r²SCAN+D3(BJ) predicts that the (10-10) facet of wurtzite MgTe (4.0 Å film) (remark: doubtful: it includes the strain energy of another functional's geometry) has a surface energy per unit area of 0.38 J/m2.
LDA gives the (010) facet of MgAl<sub>2</sub> in Cmmm (18.9 Å film) (remark: doubtful: it includes the strain energy of another functional's geometry) a surface energy per unit area of 0.90 J/m2.
PBE+D3(BJ) gives the (110) facet of SnSSe in Imma (8.0 Å film) (remark: doubtful: it includes the strain energy of another functional's geometry) a surface energy per unit area of 0.49 J/m2.
MEAM (force field) predicts that the (001) facet of fcc Ti (8.2 Å film) has a surface energy per unit area of 2.48 J/m2. When Ti (phase not stated) is measured, the mean surface energy is 1.7 J/m² (high temperature, printed temperature unit doubtful).
AM05 predicts that the (001) facet of orthorhombic W<sub>2</sub>C (5.2 Å film) (remark: doubtful: it includes the strain energy of another functional's geometry) has a surface energy per unit area of 3.65 J/m2.
PBEsol gives the (11-20) facet of LaYSb<sub>2</sub> in R-3m (4.5 Å film) (remark: doubtful: it includes the strain energy of another functional's geometry) a surface energy per unit area of 0.97 J/m2.
PET-OMat-S (machine-learned potential) gives the (11-20) facet of Ge<sub>3</sub>C in R3m (3.7 Å film) a surface energy per unit area of 0.41 J/m2.
PET-MAD-S 1.6 (machine-learned potential) predicts that the (0001) facet of RbSn<sub>3</sub> in P6<sub>3</sub>/mmc (8.1 Å film) has a surface energy per unit area of 0.26 J/m2.
optB86b-vdW gives the (110) surface of Nb in Im-3m (13.8 Å film) a surface energy per unit area of 2.41 J/m2. Measurements on Nb (Im-3m) find a mean surface energy of 2.1 J/m² (high temperature, near melting point).
SevenNet-l3i5 (machine-learned potential) gives the (11-20) facet of In<sub>4</sub>NP<sub>3</sub> in R3m (4.1 Å film) a surface energy per unit area of 0.39 J/m2.
PBEsol predicts that the (0001) facet of CrSi2-type HfSn<sub>2</sub> (5.1 Å film) (remark: doubtful: it includes the strain energy of another functional's geometry) has a surface energy per unit area of 1.23 J/m2.
PBE predicts that the (10-10) facet of WN in P6<sub>3</sub>mc (7.5 Å film) (remark: doubtful: it includes the strain energy of another functional's geometry) has a surface energy per unit area of 1.34 J/m2.